Calculated properties

Formula  Symmetry  Functional  Remark  Result
trigonal Tl3CdMn2F9  P-3m1  r2SCAN+U  -  me* 0.56 m0
tetragonal CaCuZnSi2  I-4m2  r2SCAN  -  interband part of Im ε(ω) at a photon energy of 0.5 eV 8.3; interband part of Im ε(ω) at a photon energy of 0.75 eV 7.8; interband part of Im ε(ω) at a photon energy of 1 eV 10; interband part of Im ε(ω) at a photon energy of 1.25 eV 9.3; interband part of Im ε(ω) at a photon energy of 1.5 eV 13; interband part of Im ε(ω) at a photon energy of 2 eV 15
trigonal CaAgAu2Ga2  P-3m1  r2SCAN  -  spectral width of the hyperbolic regime 0.00 eV; average interband dielectric loss factor ε″ over the 800–2500 nm band 23
hexagonal BaGa5  P6/mmm  r2SCAN  -  shortest Ga–Ga bond length 2.65 Å; shortest Ba–Ga bond length 3.53 Å
orthorhombic Mn5Rh6In  Immm  r2SCAN  -  main component Vzz of the EFG tensor at In -1.96 ×10²¹ V/m²; quadrupole asymmetry parameter for indium 0.75; magnitude of the In quadrupole coupling constant 36.5 MHz; position of the highest-frequency peak in the indium NQR spectrum 5.80 MHz
tetragonal ordered CoGa0.5Al0.5  P4/mmm  r2SCAN  metallic, and in good metals electrons carry most of the heat  κe (Wiedemann–Franz, 300 K) 150 W m-1 K-1; Pugh's ductility index (B/G) 1.70; longitudinal elastic wave velocity (vl) 6.51 km/s; shear wave velocity 3.73 km/s; average speed of sound 4.15 km/s; Debye characteristic temperature 547 K; minimum phonon thermal conductivity 1.5 W m-1 K-1
orthorhombic La2PtSi  Amm2  r2SCAN  -  electron occupation of the 3p subshell per silicon atom 3.0; centroid of the occupied Si 3p PDOS (EF = 0) -2.08 eV
tetragonal SrCu4Al4  I4/m  r2SCAN  -  unscreened plasma frequency 3.01 eV; RMS Fermi velocity 5.76 ×10⁵ m/s; ρ·λ 34.7 ×10⁻¹⁶ Ω m²; minimum plasma frequency 2.58 eV; highest plasma frequency ωp in any direction 3.72 eV; ρλ along the most favorable axis 24.4 ×10⁻¹⁶ Ω m²
monoclinic La6Ru2PtCl3  C2/m  r2SCAN+rVV10  -  CIELAB lightness L* 67; a* coordinate in CIELAB color space 1; b* 0.00; colour coordinate C* (CIELAB) 1
triclinic C11H8Cl2N2O2  P-1  r2SCAN+rVV10  -  density-of-states mass of conduction electrons 3.8 m0; 300 K effective density of conduction-band states NC 1.9e+20 cm⁻³; gap to the next-higher conduction band 0.05 eV; effective mass of holes 5.1 m0; valence-band density-of-states effective mass 4.0 m0; Nv at 300 K 2e+20 cm⁻³
Ca2CoNi3As4  P-4m2  r2SCAN  -  E_form -0.68 eV atom⁻¹
monoclinic Tl2AgF8  C2/m  r2SCAN  -  shortest Ag–F bond length 2.02 Å; shortest Tl–F bond length 2.16 Å